Computed values

crystal & case & theory & remark & result \\
\hline
bare W(110) & reaction SiH3(NiPr2) → SiH2(NiPr2)* + H* (SiH3(NiPr2) = (diisopropylamino)silane) at a full inhibitor layer of aniline (bound by aniline → C6H6N* + ½ H2; 2.7 per nm²), less one molecule per cell,, 1.48 nm² cell & r²SCAN+rVV10 & not checked against measurements & E$_{TS}$ relative to the separated reactants -3.69 eV; surface reaction barrier starting from the adsorbed state 0.17 eV; ΔE$_{rxn}$ (separated reactants → adsorbed products) -3.81 eV \\
amorphous HfO$_{2}$ with 6.7×10¹⁴ OH/cm² & reaction O-[C3H9Si]* + HfCp(OMe)3 → O-Hf(C5H5)(OMe)2* + [C3H9Si]OMe (HfCp(OMe)3 = (cyclopentadienyl)trimethoxohafnium) at a full inhibitor layer of (dimethylamino)trimethylsilane (bound by SiMe3(NMe2) + H* → SiC3H9* + C2H7N; 2.5 per nm²), 1.19 nm² cell, gas at 10 Pa & transition-state theory on rev-vdW-DF2//r²SCAN+rVV10 & not checked against measurements; from a constrained structure, not a true saddle; one patch of a glass that a learned potential made; the separated products may be too high; with estimated vibrations & log10 of the net rate per site in s⁻¹ at 150 °C, ignoring competing reactions -15.2; log10 of the net rate per site in s⁻¹ at 250 °C, ignoring competing reactions -13.7; log10 of the net rate per site in s⁻¹ at 350 °C, ignoring competing reactions -12.7 \\
clean TiN(100) & reaction [CH3O]* + Mo(CO)6 → [CH3O]Mo(CO)5* + CO at a full inhibitor layer of trimethoxy(phenyl)silane (bound by SiPh(OMe)3 → SiC8H11O2* + CH3O*; 1.1 per nm²), 1.78 nm² cell & r²SCAN+rVV10 & not checked against measurements & ΔE$_{rxn}$ (separated reactants → adsorbed products) 0.36 eV \\
amorphous SiO$_{2}$ with 4.1×10¹⁴ OH/cm² & reaction RuCpEt(CO)2 → Ru(C5H5)Et(CO)* + CO (RuCpEt(CO)2 = dicarbonyl(cyclopentadienyl)(ethyl)ruthenium) at a full inhibitor layer of bis(dimethylamino)dimethylsilane (bound by SiMe2(NMe2)2 + H* → SiC4H12N* + C2H7N; 2.1 per nm²), less one molecule per cell,, 1.45 nm² cell, gas at 10 Pa & transition-state theory on HSE06-D3(BJ)//r²SCAN+rVV10 & not checked against measurements; from a constrained structure, not a true saddle; one patch of a glass that a learned potential made; the reference layer relaxed to a lower form; the slab has a lower form; with estimated vibrations & log10 of the surface reaction rate constant relative to the adsorbed state, k in s⁻¹, T = 250 °C -11.8 \\
bare Cu(111) surface & HfCl4 adsorbed on a full inhibitor layer of p-toluidine (bound by toluidine → C7H8N* + ½ H2; 4.0 per nm²), less one molecule per cell,, 1.48 nm² cell & transition-state theory on optB88-vdW//r²SCAN+rVV10 & not checked against measurements; it binds more strongly between the inhibitors; with estimated vibrations & Arrhenius activation energy of molecular desorption at 250 °C 0.53 eV; log10(k$_{des}$/s⁻¹) for molecular desorption at 150 °C 10.1; log10(k$_{des}$/s⁻¹) for molecular desorption at 250 °C 11.4; log10(k$_{des}$/s⁻¹) for molecular desorption at 350 °C 12.2 \\
bare Co(0001) surface & tetrakis(dimethylamido)hafnium adsorbed on a full inhibitor layer of butylphosphonic acid (bound by BuPO3H2 → PC4H10O3* + ½ H2; 5.4 per nm²), 1.47 nm² cell & transition-state theory on optB88-vdW//r²SCAN+rVV10 & not checked against measurements; with estimated vibrations & log10(k$_{des}$/s⁻¹) for molecular desorption at 150 °C 11.2; log10(k$_{des}$/s⁻¹) for molecular desorption at 250 °C 12.7 \\
bare Ru(0001) & reaction C8H20NSi* → CH2* + C7H18NSi* at a full inhibitor layer of (tert-butyl)(dimethylamino)dimethylsilane (bound by SiMe2(tBu)(NMe2) → SiC8H20N* + ½ H2; 1.9 per nm²), 1.57 nm² cell & optB88-vdW//r²SCAN+rVV10 & r2SCAN+rVV10 missed its lab check on layers' densities and losses; other bonds change too; the products may lie far above their lowest places & E$_{rxn}$, adsorbed final state 0.34 eV \\
amorphous Al$_{2}$O$_{3}$ with 7.2×10¹⁴ OH/cm² & bis(acetylacetonato)dicarbonylruthenium adsorbed, 2.22 nm² cell & transition-state theory on optB88-vdW//r²SCAN+rVV10 & not checked against measurements; one patch of a glass that a learned potential made; the slab has a lower form & Arrhenius activation energy of molecular desorption at 250 °C 1.56 eV; log10(k$_{des}$/s⁻¹) for molecular desorption at 150 °C 2.4; log10(k$_{des}$/s⁻¹) for molecular desorption at 250 °C 6.0; log10(k$_{des}$/s⁻¹) for molecular desorption at 350 °C 8.4; log10(k$_{des}$/s⁻¹) for molecular desorption at 450 °C 10.1 \\